Computed values

## CdBeSe2 [P41212]
HSE results
p-type Fermi surface complexity factor calculated with the HSE06 hybrid functional: 1.0
hole mass mh along the lowest-mass direction with the HSE06 hybrid functional: 0.86 m_e
largest principal hole effective mass (HSE06): 1.29 m_e
minimum vertical separation between the two highest valence bands near the VBM (HSE06): 0.06 eV
assured hole complexity factor calculated with the HSE06 hybrid functional: 1.0
assured hole DOS mass mdh calculated with the HSE06 hybrid functional: 0.94 m_e

## Y2Ge2Te5 [P-3m1]
r²SCAN+D4 results
ΔHf: -0.88 eV/atom

## Mg3Ni4P4(001) [Immm], spin-unpolarized
r²SCAN results
specific surface energy: 1.00 J/m2

## TlLa15O24 [R-3]
r²SCAN results
ΔHf: -3.50 eV/atom